Calculated properties

r2SCAN+rVV10 run on PtSe₂Br₂ (C2/m) finished: effective mass of electrons = 1.30 m0
r2SCAN+U run on NiP₂TeO₉ (Pnma) finished: effective mass of electrons = 0.99 m0
r2SCAN+rVV10 run on Ca(OH)Br (C2/m) finished: effective mass of electrons = 0.37 m0
r2SCAN meta-GGA run on Ca₃Co(CN)₃ (P6₃/m) finished: effective mass of electrons = 0.91 m0